Computed values

crystal, symmetry, system, method, remark, result, experiment
RhBr3, "C2/m, no. 12", -, HISS, -, "calculated direct gap E_g,dir 3.461 eV", -
TaCaNO2, "I4/mcm, no. 140", "(100) surface plane, 5.4 Å film", SOGGA, doubtful: it includes the strain energy of another functional's geometry, E_surf 1.20 J m⁻², -
Bi2Mg6N, "Fm-3m, no. 225", -, MACE-MPA-0 (machine-learned potential), -, formation enthalpy -0.31 eV atom⁻¹, -
Ir2RuW3, "P4/mmm, no. 123", "(101) surface plane, 5.4 Å film", DFT-HSE06, doubtful: it includes the strain energy of another functional's geometry, E_surf 3.26 J m⁻², -
Ti2Sn2SSe7, Cm, "sheet, 2 layers", r2SCAN-L, -, E_vac − E_F 5.87 eV, -
GdBaO3, "R-3c, no. 167", "(10-10) surface plane, 5.3 Å film", DFT-PBEsol, -, net magnetic moment μ 1.20 Bohr magnetons per atom, -
CrNb3, "Fm-3m, no. 225", "(110) surface plane, 6.7 Å film", DFT-HSE06, doubtful, D(E) averaged from about 0.2 eV below to about 0.2 eV above E_F 0.983 states/eV per atom, -
SiO2, "I-42d, no. 122", "Bi incorporated on the Si sublattice (BiSi), 1 in 16", DFT-HSE06, -, calculated largest energy gap near the Fermi level 4.068 eV; calculated electronic gap between occupied and empty levels 1.681 eV; net spin magnetic moment per cell 1 μB; maximum local spin moment 0.171 μB, undoped SiO2 (phase not stated): band gap = 9.0 eV (indirect)